Calculated properties

rs-AlN with 12.5 cation% Mg and 4.17 cation% W, zero stress, one Al40Mg6W2N48 special quasirandom structure (SQS) | DFT (LDA) (remark: not checked against measurements) | unit-cell edge length a: 4.062 Å
T-phase (P42/nmc) HfO2 (101) film with 8 layers of metal ions and vacuum on both sides, planes indexed using lattice constants 3.6, 3.6, 5.2 Å, after adsorption of 4 H2O on each face of the 45 Å² cell | r2SCAN on r2SCAN+rVV10 geometries (remark: the same calculation in r2SCAN+rVV10 missed its lab check; it may have no barrier to the lower form; only metastable) | specific surface energy (mean of both faces, relative to the crystal and free H2O at 0 K): -0.32 J/m² | integral adsorption energy per H2O, starting from the uncovered film (negative for exothermic uptake): -1.140 eV
Cl adatom on F-precovered, Si-terminated Mo3Si(110) (17.7 F/nm²), simulation cell of 1.35 nm² in the surface plane | optB88-vdW//rev-vdW-DF2 (remark: the same calculation in rev-vdW-DF2 missed its lab check on clean surfaces; the surface itself rearranges; the layer rearranges into a higher form than its reference, and a lower one may exist) | chemisorption or physisorption energy (negative if bound): -2.44 eV | coverage-induced change in adsorption energy from the clean surface (positive if weaker): 0.87 eV
thermal ALD of RuAl on Al-terminated RuAl(100) from Ru(dmbd)(CO)3, then Al(C2H5)3, doses: 10 Pa for 2 s then 100 Pa for 10 s, with 5 s purges, dmbd: 2,3-dimethylbutadiene | a mean-field microkinetic model on r2SCAN+rVV10//rev-vdW-DF2 (worse than guessing on published processes) (remark: this model missed its lab check; growth from the precursor alone may be false; the model has no sink for the precursor's carbon, so any that stays limits growth; the cycles deposit an excess of the co-reactant's metal, with solid Al2O3 favoured; the co-reactant alone keeps depositing its own metal; not yet steady) | net Al atom uptake per ALD cycle at 300 °C: 2.7 atoms/nm²
TiSi (Pnma), point defect Br_{i}, other low-energy position, Br in place of a host Si pushed off-site, Br neighbors Ti ×5 and Si ×2, Br offset 0.59 Å from the nearest regular Si lattice site | PBEsol on rescaled r2SCAN geometries (remark: not checked against measurements; the lowest interstitial has a host atom off its site, which may take a high barrier to reach; the small cell strains the interstitial, raising its energy) | E − E_ref (no ZPE, ref. = most stable site in r2SCAN, with Br adjacent to 5 Ti + 2 Si and host Si moved off-lattice): 0.03 eV
GaAs (F-43m), interstitial Be at the Ga core of the 30° Shockley partial, Burgers vector 1/6⟨112⟩, line along ⟨110⟩, glide plane (111), core structure: glide set, with its core atoms paired along the line, one defect per 16.0 Å of line | HSE06 on r2SCAN geometries (remark: the same calculation in r2SCAN missed its lab check in Si; the core shifts or is rebuilt, so it depends on the defects' spacing; includes the potential of a charged line, which depends on the cell) | Eb to the dislocation (Eb > 0 attractive), EF − E_VBM = 0.42 eV: 1.43 eV | Eb to the dislocation (Eb > 0 attractive), EF − E_VBM = 1.27 eV: 1.47 eV
hydroxyl-terminated bixbyite Y2O3(111) with 3.1 bridging OH groups per square nanometer, surface Y atom (bonded to 6 O, and to O of the adsorbate; 1.5 Å below the adsorbate-free surface's top heavy atom; one of 2 alike) beside reacted HCOOH (split into CHO2 (on Y) and H (on O)), surface coverage 0.52 nm⁻² | HSE06 ΔSCF on r2SCAN+rVV10 geometries (remark: its lab check passed, but had no case like this; other products may be lower; less sure for a transition metal in a compound) | XPS chemical shift of Y 3d5/2 from the substrate component: 0.54 eV
NH2- and NH-covered beta-phase Si3N4(0001) (6.0 and 6.0 per nm², respectively), O atom (in C4FeO4; bonded to C; one of 4 alike) of the adsorbed product of the step Fe(CO)5 → Fe(CO)4* + CO, surface coverage 0.67 nm⁻² | r2SCAN ΔSCF on r2SCAN+rVV10 geometries (remark: its lab check passed, but had no case like this; the product may have lower forms; less sure, as electrons probably drifted into a level that the hole pulls down) | O 1s binding energy (referenced to the vacuum level of the adsorbate-free surface, calibrated to one measured line): 537.09 eV
SiO2 (P42/mnm), rutile-type structure, in tension along [110], other stresses relaxed | DFT-PBEsol (remark: the same calculation in r2SCAN missed its lab check; in r2SCAN an instability sets in before the peak) | ideal tensile strength (first maximum of the true stress): 34.5 GPa
a shorted capacitor of polar (Pca21) Hf0.5Zr0.5O2 (001) between Mo(111) electrodes, 8 cation planes thick, ordered alloy, bcc Mo strained to fit the film, abrupt single-domain model, polarization counted from cubic fluorite | TASK on r2SCAN+rVV10 geometries (remark: not checked against measurements; the electrode is strained by up to 6.3%; an electrode reconstructed) | out-of-plane electric field Ez inside the film (negative if antiparallel to P): 7.0 MV/cm
amorphous phase of In-Ga-Zn-O with 5:1:3 cation stoichiometry, O atom (bonded to 2 In and 2 Zn; 3.98 Å from the defect) at interstitial H (charge -1; as a hydroxyl; nearest metals In at 2.5 Å, In at 2.5 Å, Zn at 2.5 Å, In at 2.6 Å and In at 2.7 Å) | DFT-r2SCAN (remark: such values missed their lab check; a learned potential made the glass; it may ionize in a larger cell; metals trap two of the electrons, and in HSE06 such forms are almost never as stable as charge +1; includes a lasting rearrangement of the glass) | ¹⁷O quadrupole coupling C_Q (eQV_zz/h): 2.53 MHz | EFG tensor asymmetry: 0.58
unmodified niobium (110), ordered monolayer of the phosphonic acid C18H39O3P (R-PO(OH)2 → RPO3H* + ½ H2, R = octadecyl), packing density 5.21 molecules/nm², 2 per supercell | rev-vdW-DF2 | number of gauche defects in the chains: 0 per cell | mean number of adsorbate–substrate bonds: 3 per molecule | mean bonding distance between oxygen in the molecule and niobium in the surface: 2.28 Å
SiCl4 adsorbed on Ru/Si-terminated CsCl-type RuSi(110) precovered with 14.4 Si per nm², 0.97 nm² cell | rev-vdW-DF2 | intramolecular Cl–Si bond length of the adsorbed species: 2.04 Å
interstitial H near the interface of Si4O5N2 on Si(001), 0.0 Å into the amorphous Si4O5N2 from interface 1, bonded to 1 Si at charge +1, bonded to 1 Si at charge -1 | TASK (remark: one site in one model; includes a wider rearrangement of the stack; its rebonding leaves an atom further out short of a bond; not converged with the cell's size; the same calculation in HSE06 missed its lab check) | 0/-1 trap level above the silicon valence band edge: 0.30 eV
SiF2* ⟶ SiF* + F* on the Si-terminated ZrSi2(021) surface (c < a < b) | RPBE//rev-vdW-DF2 (remark: the barrier may be too low, as DFT didn't follow the whole path) | forward barrier Ea,fwd, referenced to the adsorbed reactant: 0.73 eV | saddle-point energy with respect to the gaseous reactant: -0.98 eV
amorphous In-Ga-Zn oxide (In:Ga:Zn = 2:1:3), In atom (bonded to 6 O; 2.74 Å from the defect) at interstitial H (charge +1; as a hydroxyl; nearest metals Zn at 2.4 Å, Zn at 2.5 Å, In at 2.5 Å, Ga at 2.7 Å and In at 2.7 Å) | DFT-r2SCAN (remark: not checked against measurements; a learned potential made the glass; includes a lasting rearrangement of the glass; without the cell's charged background, about 0.2 eV higher per unit of positive charge; with the core hole its sign may differ) | initial-state In 1s core-level shift (CLS) from the mean In binding energy in the defect-free film: -0.64 eV | defect-induced initial-state shift in the In 1s binding energy of the same atom: 0.11 eV